DFT results

With band alignment (HSE06, as a correction to r2SCAN+rVV10), we obtain for the (0001) surface of SrCd2Br6 in P-31m (against: CdTe) a ΔEc relative to CdTe (HSE06, most stable surface) of 0.30 eV, a HSE06 valence band offset (hole barrier) from CdTe at the most stable surface of 2.35 eV and a barrier height min(Φe, Φh) from CdTe at the HSE06 level of 0.30 eV.

Calculations on PbCu2SiS4 (0001) in P3_121 (against: CdTe) with band alignment (HSE06, as a correction to r2SCAN+rVV10) yield a ΔEc relative to CdTe (HSE06, most stable surface) of 1.25 eV, a HSE06 valence band offset (hole barrier) from CdTe at the most stable surface of -0.53 eV and a barrier height min(Φe, Φh) from CdTe at the HSE06 level of -0.53 eV.